Calculated properties

[ωB97M-V/SMD//B3LYP-D4] aqueous oxidation of an edge SiH2-Si linkage in an H-terminated 10-atom Si cluster that represents the (100) surface, by H2O2 in the presence of HCl, one-step oxidation by 1 molar preassociated etchant with 3 added explicit waters (remark: this method missed its lab check; the change with temperature is unreliable): Gibbs energy of activation at 80 °C taken as the largest increase from the reactants or any preceding minimum = 141.1 kJ mol⁻¹, log10 of the Eyring rate constant per bond (s⁻¹) at 80 °C and 1 M preassociated etchant = -8.0
[ωB97M-V/SMD//B3LYP-D4] water-induced Mo–N bond breaking at an oxidized molybdenum nitride surface under aqueous conditions (cluster model: MoO2(OH)-NHMoO2OH), microsolvated by 3 additional waters, hydrolysis in pure water (remark: this method missed its lab check; the change with temperature is unreliable; the metal has fewer neighbors than in many solids, so may react far more easily than its film; the metal may hold too few waters; ωB97M-V's barriers on metals are below measured ones; forms with a further bridge, which can be much lower, were left out): Gibbs energy of activation at 80 °C taken as the largest increase from the reactants or any preceding minimum = 24.2 kJ mol⁻¹, log10 of the reaction rate per bond in 1/s from the Eyring equation for pure water at 80 °C = 9.3, Gibbs energy of activation at 160 °C taken as the largest increase from the reactants or any preceding minimum = 27.6 kJ mol⁻¹, log10 of the reaction rate per bond in 1/s from the Eyring equation for pure water at 160 °C = 9.6
[ωB97M-V/SMD//B3LYP-D4] aqueous-phase scission of the zirconium–oxygen bond in Zr(OH)3-OZr(OH)3 (a molecular model for ZrO2) by the H2PO4⁻ ion, 3 additional explicit H₂O, etchant at 1 mol L⁻¹, path starting with binding of the new group at the metal center (remark: this method missed its lab check; the change with temperature is unreliable; the metal has fewer neighbors than in many solids, so may react far more easily than its film; the metal may hold too few waters; ωB97M-V's barriers on metals are below measured ones; forms with a further bridge, which can be much lower, were left out): Gibbs energy of activation at 80 °C taken as the largest increase from the reactants or any preceding minimum = 46.0 kJ mol⁻¹, log10 of the Eyring rate constant per bond (s⁻¹) at 80 °C and 1 M etchant = 6.1, Gibbs energy of activation at 160 °C taken as the largest increase from the reactants or any preceding minimum = 45.8 kJ mol⁻¹, log10 of the Eyring rate constant per bond (s⁻¹) at 160 °C and 1 M etchant = 7.4
[ωB97M-V/SMD//B3LYP-D4] H3O⁺-assisted cleavage of the Ge-H bond of GeH3-H by HF in aqueous solution, microsolvated by 3 additional H2O, c(preassociated etchant) = 1 mol/L, direct path without an adduct (remark: this method missed its lab check; the change with temperature is unreliable; ωB97M-V's barriers for Ge and SiGe are far above those from measured etch rates): Gibbs energy of activation at 80 °C taken as the largest increase from the reactants or any preceding minimum = 141.6 kJ mol⁻¹, log10 of the Eyring rate constant per bond (s⁻¹) at 80 °C and 1 M preassociated etchant = -8.1
[ωB97M-V/SMD//B3LYP-D4] reaction of F⁻ with the Si(SiH3)3–Br cluster model of halogen-etched Si that breaks the Si–Br bond in water, with 4 extra explicit water molecules and 1 M etchant, via an associative route (remark: this method missed its lab check; the change with temperature is unreliable; rough, as its top isn't a saddle): Gibbs energy of activation at 80 °C taken as the largest increase from the reactants or any preceding minimum = 31.5 kJ mol⁻¹, log10 of the Eyring rate constant per bond (s⁻¹) at 80 °C and 1 M etchant = 8.2
[ωB97M-V/SMD//B3LYP-D4] aqueous SiH(GeH3)2-OH + HF reaction (Si–O cleavage, SiGe cluster model), with 3 extra explicit water molecules and 1 M etchant, via an associative route (remark: this method missed its lab check; the change with temperature is unreliable): Gibbs energy of activation at 80 °C taken as the largest increase from the reactants or any preceding minimum = 68.5 kJ mol⁻¹, log10 of the Eyring rate constant per bond (s⁻¹) at 80 °C and 1 M etchant = 2.7
[ωB97M-V/SMD//B3LYP-D4] H2O2/F⁻ oxidation of the Ge-H bond in the SiGe cluster model GeH2(SiH3)-H, in water, one-step oxidation by 1 molar preassociated etchant with 3 added explicit waters (remark: this method missed its lab check; the change with temperature is unreliable; B3LYP-D4 and ωB97M-V disagree, so the saddle may be misplaced; probably too high, as this functional overestimates saddles with a long O-O bond; ωB97M-V's barriers for Ge and SiGe are far above those from measured etch rates): Gibbs energy of activation at 80 °C taken as the largest increase from the reactants or any preceding minimum = 172.3 kJ mol⁻¹, log10 of the Eyring rate constant per bond (s⁻¹) at 80 °C and 1 M preassociated etchant = -12.6
[ωB97M-V/SMD//B3LYP-D4] aqueous cleavage of the Ge-O bond of Ge(GeH3)2(OH)-OGeH3 (a cluster model of germanium's native oxide) by HF with H3O⁺, microsolvated by 3 additional H2O, c(preassociated etchant) = 1 mol/L, direct path without an adduct (remark: this method missed its lab check; the change with temperature is unreliable; a lower path may exist): Gibbs free energy barrier at 80 °C (largest rise from the reactants or any preceding minimum, including off-path minima) = 23.9 kJ mol⁻¹, log10 of the Eyring rate constant per bond (s⁻¹) at 80 °C and 1 M preassociated etchant = 9.3